Calculated properties

SrTiO₃ (perovskite, 8 f.u. cell, 1 La in place of Sr, 1 Al in place of Ti), single SQS realization, relaxed to zero stress then held at constant strain, P1 symmetry, a ≤ b ≤ c in the pseudocubic frame, monodomain state at 0 K by DFT-LDA (remark: the same calculation in r2SCAN+rVV10 missed its lab check; the cell is polar, so this may be a frozen ferroelectric's response; omits the quantum motion that keeps real SrTiO3 non-polar) -> minimum eigenvalue of the total (electronic + ionic) dielectric tensor 141, second-largest eigenvalue of the total (electronic + ionic) dielectric tensor 167, maximum principal static relative permittivity 278